Within rev-vdW-DF2, B2 on the Al/Co-terminated (110) surface of CoAl (remark: the surface itself rearranges) is found to have a shortest adsorbate-to-substrate B–Co bond distance of 1.88 Å, a shortest adsorbate-to-substrate B–Al bond distance of 2.08 Å and an intramolecular B–B bond length of the adsorbed species of 1.72 Å.
B2H6 adsorbed on bare Co(0001) (coverage 1.19 per nm², reacted: split into B2H5 (on Co) and H (on Co), 2 B-H bonds opened) was studied in RPBE, where its shortest B(adsorbate)-Co(surface) bond length equals 2.10 Å.